rhombohedral GdCs5O4 in R3 by DFT (PBE) → atomic volume 30.5 Å³/atom
trigonal OsK3O5 in P3121 by DFT (r2SCAN) → atomic volume 17.9 Å³/atom